bare Cu(111) versus methylated amorphous SiO2 (a model of SiOCH), with 2.8 Si-CH3 and 1.4 OH per nm², initial uptake of RuO4 after the inhibitor 3-hexyne (100 Pa; a layer with a one-molecule gap in each cell wherever it stays), precursor at 10 Pa by transition-state theory on rev-vdW-DF2//r2SCAN+rVV10 (no better than guessing on published processes) (remark: this method missed its lab check on sticking probabilities; first steps on ideal surfaces, not a film's selectivity; one patch of a glass that a learned potential made; the slab may have a lower form; this approach missed its lab check on selectivity; uptake on Cu(111) may be too high; uptake on SiOCH may be too low) -> log10 of the uptake rate on Cu(111) over that on SiOCH (150 °C) 13.8, log10 of the uptake rate on Cu(111) over that on SiOCH (250 °C) 11.9, log10 of the uptake rate on Cu(111) over that on SiOCH (350 °C) 10.6